Calculated properties

## Ti4Ag3YO12 (space group Im-3, #204)
r²SCAN results
permittivity at 633 nm (ε1): 9.5
permittivity at 633 nm (ε2): 4.7

## Zn3LaAs3 (space group R-3, #148)
r²SCAN results
energy above hull: 0.0 meV/atom
cohesive energy: 3.14 eV/atom
density: 5.85 g/cm³

## Fe2O(PO4) (space group Pnma)
HSE06 results
calculated band gap: 1.97 eV

## Al2Au4AgY (space group R-3m, #166)
r²SCAN results
states at Fermi level with spin-orbit coupling: 0.37 per eV per atom

## PdIrSrGe2 (space group I-4m2, #119)
r²SCAN results
field gradient Vzz (Sr): -3.69 ×10²¹ V/m²
field gradient's asymmetry (Sr): 0.00
quadrupole coupling size (Sr): 27.2 MHz
highest NQR line (Sr): 4.53 MHz
field gradient Vzz (Pd): 3.73 ×10²¹ V/m²
field gradient's asymmetry (Pd): 0.00

## Pd5SrP2 (space group Immm, #71)
r²SCAN results
electrons per atom (filled shells, Pd 4d): 9.3
band centre from the Fermi level (filled shells, Pd 4d): -3.27 eV
electrons per atom (filled shells, P 3p): 3.7
band centre from the Fermi level (filled shells, P 3p): -4.67 eV

## La2Mg17 (space group P63/mmc)
r²SCAN results
formation energy: -0.09 eV per atom

## Fe(C4H4N8)(SCN)2·2H2O (space group P-1, #2)
r2SCAN+SOC results
valence spin splitting: 0.00 meV
valence spin splitting coefficient α: 0.00 eV Å
conduction spin splitting: 0.00 meV
conduction spin splitting coefficient α: 0.00 eV Å